Computed values

Task: estimate the r2SCAN result for Ga1 Hf1 Rh1 Ru1 (#216).
Answer: theoretical band gap 0.0 eV

Q: What does r2SCAN give for Co3 Cr1 Ta2 (#166)?
A: The theoretical band gap is 0.0 eV.

Task: estimate the GAM result for ordered Ga₀.₂Al₀.₈Sb (#160).
Answer: effective mass of electrons 0.04 m₀

Task: estimate the HSE12s result for Si6 Ta1 V1 W1 (#42).
Answer: theoretical band gap 0.0 eV